Calculated properties

* MgW4Ir5(110) (space group P4/mmm, #123), slab thickness = 3.9 Å: r²SCAN+D3(BJ) density of states N(E) averaged over approximately E_F ± 0.2 eV 0.854 states/eV per atom
* YPtAl(010) (space group Pnma, #62), slab thickness = 4.4 Å: vdW-DF2 density of states N(E) averaged over approximately E_F ± 0.2 eV 0.789 states/eV per atom